With PET-OMat-S+D3(BJ) (machine-learned potential), we obtain for cubic indium nitride ((001) in-plane biaxial strain of +0.8%) a lowest Γ-point phonon frequency excluding acoustic modes (imaginary reported as negative) of 440.5 cm^-1.
Calculations on CdCN2 (R-3m) (+4.5% shear strain between [0001] and [11-20]) with N12 yield a lowest Γ-point phonon frequency excluding acoustic modes (imaginary reported as negative) of 171.9 cm^-1.
With r²SCAN, we obtain for Sc2Te (P4/nmm) (remark: doubtful: it relaxed to a cell whose proportions differ from the given one's by over 8%) a lowest Γ-point phonon frequency excluding acoustic modes (imaginary reported as negative) of 56.07 cm^-1.
Calculations on orthorhombic PdSiGe (Pmn2<sub>1</sub>) with HSE06 yield a lowest Γ-point phonon frequency excluding acoustic modes (imaginary reported as negative) of 55.24 cm^-1.
With PBEsol, we obtain for MgCd2ZnTe4 (R3m) a lowest Γ-point phonon frequency excluding acoustic modes (imaginary reported as negative) of 24.30 cm^-1.
Calculations on monoclinic Cu<sub>2</sub>Ga<sub>2</sub>Se<sub>3</sub>Te (C2) (strained +1.2% in shear between [100] and [010]) with HSE06 yield a lowest Γ-point phonon frequency excluding acoustic modes (imaginary reported as negative) of 61.77 cm^-1.
With r²SCAN, we obtain for SiS2 (Pna21) a lowest Γ-point phonon frequency excluding acoustic modes (imaginary reported as negative) of 95.18 cm^-1, a directionally averaged lattice thermal conductivity κ<sub>L</sub> at 300 K of 7.256 W m-1 K-1 and a mean phonon thermal conductivity κ<sub>ph</sub> at 300 K, excluding phonon-isotope scattering of 7.335 W m-1 K-1.
Calculations on cubic Cs<sub>2</sub>AgYCl<sub>6</sub> (cesium silver yttrium chloride) (Fm-3m) with r²SCAN yield a lowest Γ-point phonon frequency excluding acoustic modes (imaginary reported as negative) of 21.81 cm^-1.
With r²SCAN, we obtain for tetragonal Cs<sub>3</sub>RbS<sub>2</sub> (cesium rubidium sulfide) (P-4m2) (under an applied pressure of 0.5 GPa) a lowest Γ-point phonon frequency excluding acoustic modes (imaginary reported as negative) of 41.24 cm^-1, an average high-frequency dielectric constant of 3.248, a long-wavelength refractive index n<sub>∞</sub> averaged over polarisation directions of 1.802 and a n<sub>e</sub> − n<sub>o</sub> of 0.000.
Calculations on hexagonal titanium ditelluride (P6<sub>3</sub>/mmc) with vdW-DF2 yield a lowest Γ-point phonon frequency excluding acoustic modes (imaginary reported as negative) of 15.89 cm^-1.
With MACE-MPA-0 (machine-learned potential), we obtain for HfNiSi (I4/mmm) a lowest Γ-point phonon frequency excluding acoustic modes (imaginary reported as negative) of 92.53 cm^-1.
Calculations on orthorhombic TaW<sub>3</sub> intermetallic (Immm) ((001) in-plane biaxial strain of -1%) with PET-OMAD-S (machine-learned potential) yield a lowest Γ-point phonon frequency excluding acoustic modes (imaginary reported as negative) of 134.0 cm^-1.
Calculations on MnCo3Ga4 (P4/mmm) (+1% uniaxial strain along [001]) with r²SCAN yield a lowest Γ-point phonon frequency excluding acoustic modes (imaginary reported as negative) of 87.45 cm^-1.
Calculations on orthorhombic Ta<sub>2</sub>WVC<sub>4</sub> (tantalum tungsten vanadium carbide) (Pmm2) with SevenNet-l3i5 (machine-learned potential) yield a lowest Γ-point phonon frequency excluding acoustic modes (imaginary reported as negative) of 98.19 cm^-1.
Calculations on tetragonal Ga<sub>2</sub>AlBSb<sub>4</sub> (P-42m) with LDA yield a lowest Γ-point phonon frequency excluding acoustic modes (imaginary reported as negative) of 55.20 cm^-1.
Calculations on trigonal CsLiZn<sub>2</sub>P<sub>2</sub> (cesium lithium zinc phosphide) (P-3m1) with PET-OMat-S (machine-learned potential) yield a lowest Γ-point phonon frequency excluding acoustic modes (imaginary reported as negative) of 49.55 cm^-1.